DFT results

We ran r2SCAN on ZnPd$_{6}$Sb$_{2}$ (P-62m, #189) and found that its colour CIELAB (L*) is 80, its colour CIELAB (a*) is -2, its colour CIELAB (b*) is 4 and its colour CIELAB (C*) is 5.

When InCuLu (P-62m, #189) is calculated with r2SCAN, the colour CIELAB (L*) is 79, the colour CIELAB (a*) is 0.00, the colour CIELAB (b*) is 4 and the colour CIELAB (C*) is 4.

We ran r2SCAN on Zn$_{4}$Pd$_{8}$Sr (I4/mmm, #139) and found that its colour CIELAB (L*) is 79, its colour CIELAB (a*) is 2, its colour CIELAB (b*) is 3 and its colour CIELAB (C*) is 4.

We ran r2SCAN on LiAgF5 (I-4) and found that its colour CIELAB (L*) is 70, its colour CIELAB (a*) is 0.00, its colour CIELAB (b*) is 4 and its colour CIELAB (C*) is 4.